Compound, Symmetry, System, lab value, Theory, Result
Fe3 Ga2 Mn3, No. 47, "(010) facet, terminated by MnFeGa2 over Mn2Fe2 and, on the other side, terminated by Mn2Fe2 over MnFeGa2", -, r2SCAN, avg. surface energy γ_s 1.89 J/m²; mean surface stress (f_xx + f_yy)/2 (tension positive) 1.4 N/m
Ca1 Cu1 La1 Pt1, No. 38, "(011) facet, terminated by Ca over Pt and, on the other side, terminated by La over Cu", -, r2SCAN, avg. surface energy γ_s 1.00 J/m²; mean surface stress (f_xx + f_yy)/2 (tension positive) 1.3 N/m
Bi4InS7, Cm, "(100) surface, ending in half a plane of Bi over S and, on the other side, ending in half a plane of Bi over S and S", -, r2SCAN+rVV10, avg. surface energy γ_s 0.32 J/m²; mean surface stress (f_xx + f_yy)/2 (tension positive) 0.7 N/m
C1 Mn1 Y2 Zn1, No. 123, "(110) facet, terminated by MnZnC over 2 Y and, on the other side, terminated by 2 Y over MnZnC", -, r2SCAN, avg. surface energy γ_s 1.68 J/m²; mean surface stress (f_xx + f_yy)/2 (tension positive) 0.5 N/m
Ni1 P1 W1, No. 189, "(0001) facet, terminated by W3P over Ni3P2 and, on the other side, terminated by Ni3P2 over W3P", -, r2SCAN, avg. surface energy γ_s 2.13 J/m²; mean surface stress (f_xx + f_yy)/2 (tension positive) 3.1 N/m
Sr4Ti3IrO12, P4/m, "(001) surface, ending in Ti2O4 over Sr2O2 and, on the other side, ending in Sr2O2 over TiIrO4", -, r2SCAN, avg. surface energy γ_s 1.24 J/m²; mean surface stress (f_xx + f_yy)/2 (tension positive) 1.0 N/m
Ag1 Ga1 S1 Se1, No. 9, "(11-1) facet, terminated by S over Ga and, on the other side, terminated by Ag over S", -, r2SCAN, avg. surface energy γ_s 0.43 J/m²; mean surface stress (f_xx + f_yy)/2 (tension positive) -0.2 N/m
CuZnV2O7, C2, "(001) surface, ending in Zn over O and, on the other side, ending in Cu over O", -, r2SCAN, avg. surface energy γ_s 0.66 J/m²; offset of the empty surface band minimum below the bulk CBM 0.21 eV; mean surface stress (f_xx + f_yy)/2 (tension positive) -1.4 N/m
Ge1 Th2, No. 140, "(110) facet, terminated by Th over 2 Ge and, on the other side, terminated by 2 Th over Th", -, r2SCAN, avg. surface energy γ_s 1.45 J/m²; mean surface stress (f_xx + f_yy)/2 (tension positive) 1.7 N/m
Nb6Ni16Si7 G phase, -, "(110) facet, terminated by Nb2Ni8Si3 over 2 Ni and, on the other side, terminated by 2 Ni over 2 Nb", -, r2SCAN, avg. surface energy γ_s 2.50 J/m²; mean surface stress (f_xx + f_yy)/2 (tension positive) 2.5 N/m
Ge1 Sb4 Se4, No. 164, "(0001) facet, terminated by Sb over Sb and, on the other side, terminated by Se over Sb", -, r2SCAN+rVV10, avg. surface energy γ_s 0.18 J/m²; energy per unit area to cleave the crystal 22.5 meV/Å^2; mean surface stress (f_xx + f_yy)/2 (tension positive) 0.6 N/m
Al1 Mo1 O6 Sr2, No. 139, "(110) facet, terminated by Sr2O2 over AlMoO4 and, on the other side, terminated by AlMoO4 over Sr2O2", -, r2SCAN+U, avg. surface energy γ_s 1.31 J/m²; mean surface stress (f_xx + f_yy)/2 (tension positive) 2.4 N/m
As5 I1 Te7, No. 8, "(20-1) facet, terminated by Te over Te and As", -, r2SCAN+rVV10, avg. surface energy γ_s 0.20 J/m²; mean surface stress (f_xx + f_yy)/2 (tension positive) 0.1 N/m
Al1 Rh4 Sn1 Zn2, No. 123, "(100) facet, terminated by Rh2ZnAl over Rh2ZnSn and, on the other side, terminated by Rh2ZnSn over Rh2ZnAl", -, r2SCAN, avg. surface energy γ_s 1.76 J/m²; mean surface stress (f_xx + f_yy)/2 (tension positive) 2.9 N/m
Fe3Ge, Pm-3m, "(110) surface, ending in 2 Fe over FeGe and, on the other side, ending in FeGe over 2 Fe", -, r2SCAN, avg. surface energy γ_s 2.08 J/m²; mean surface stress (f_xx + f_yy)/2 (tension positive) 1.9 N/m
Gd3 Sn7, No. 65, "(110) facet, terminated by Sn over Sn and Gd and, on the other side, terminated by Sn over Gd, Sn, Sn, Gd, Sn and Sn", -, r2SCAN, avg. surface energy γ_s 0.83 J/m²; mean surface stress (f_xx + f_yy)/2 (tension positive) 1.0 N/m
Co3 Fe1 Ga4, No. 123, "(001) facet, terminated by half a layer of Ga over Fe and, on the other side, terminated by half a layer of Ga over Co, Ga, Co, Ga and Co", -, r2SCAN, avg. surface energy γ_s 2.00 J/m²; mean surface stress (f_xx + f_yy)/2 (tension positive) 1.4 N/m
C15 ScNi2, -, "(110) facet, terminated by Ni over ScNi and, on the other side, terminated by ScNi over Ni", -, r2SCAN, avg. surface energy γ_s 2.12 J/m²; mean surface stress (f_xx + f_yy)/2 (tension positive) 0.9 N/m
ordered MgTe0.5Se0.5, No. 122, "(101) facet, terminated by half a layer of Te over Mg", -, r2SCAN+rVV10, avg. surface energy γ_s 0.63 J/m²; energy of filled surface states above the top of the valence band 0.40 eV; mean surface stress (f_xx + f_yy)/2 (tension positive) 0.2 N/m
beta-Ta, P42/mnm, "(001) surface, ending in 11 Ta over 4 Ta and, on the other side, ending in 4 Ta over 11 Ta", "Ta (bcc, Im-3m): mean surface energy = 2.9 J/m² (value for 0 K)", r2SCAN, avg. surface energy γ_s 2.91 J/m²; mean surface stress (f_xx + f_yy)/2 (tension positive) 3.1 N/m
Al15 Au1 Cu4 La5, No. 107, "(001) facet, terminated by La over Al, 2 Al, Cu, La, Al, 2 Al, Cu, La, Al, 2 Al, Cu, La, Al, 2 Al and Cu and, on the other side, terminated by Au over 2 Al", -, r2SCAN, avg. surface energy γ_s 1.50 J/m²; mean surface stress (f_xx + f_yy)/2 (tension positive) 0.5 N/m
Ce2 Sb1, No. 139, "(101) facet, terminated by Ce over Ce and Sb and, on the other side, terminated by Ce over Sb", -, r2SCAN+rVV10, avg. surface energy γ_s 1.15 J/m²; mean surface stress (f_xx + f_yy)/2 (tension positive) 0.8 N/m
Ca1 Mg6 Sc1, No. 187, "(10-10) facet, terminated by Sc over Mg and, on the other side, terminated by CaMg over 2 Mg", -, r2SCAN, avg. surface energy γ_s 0.79 J/m²; mean surface stress (f_xx + f_yy)/2 (tension positive) 0.1 N/m
ordered AgGaSe1.5S0.5, No. 5, "(001) facet, terminated by Se over Ga and, on the other side, terminated by Ag over Se", -, r2SCAN, avg. surface energy γ_s 0.39 J/m²; mean surface stress (f_xx + f_yy)/2 (tension positive) 0.1 N/m